According to WC, ordered YTe0.5Se0.5 (#99) (on the lattice of In2TeSe) has an electronic density of states near the Fermi level (within about 0.2 eV) of 0.593 states/eV per atom and an average Fermi velocity of 5.120 10⁵ m/s.
At the rVV10 level, titanium nitride iodide (#129) shows a ΔE_f of -1.2 eV atom⁻¹.
At the DFT-LDA level, Ga4AlAs5 (I-4) shows a harmonic average of the effective mass of holes over crystal directions of 0.113 m_e.
At the r²SCAN+rVV10 level, WPt3S8 (P-3m1) (remark: without LO-TO splitting) shows a highest optical phonon frequency at Γ of 360 cm⁻¹.